Calculated properties

## bare (110)-oriented tungsten surface, surface W atom (bonded to 10 W, and to C and Co of the adsorbate; level with the adsorbate-free surface's top heavy atom) beside reacted CoCp(CO)2 (split into C6H5CoO (on W) and CO (on W)), coverage 0.88 per nm²
r²SCAN+rVV10 results
remark: other products may be lower
shortest W–W bond length: 2.67 Å
maximum bond distance r_max(W–W): 3.28 Å
substrate–adsorbate bond distance d(W–C): 2.25 Å
substrate–adsorbate bond distance d(W–Co): 2.42 Å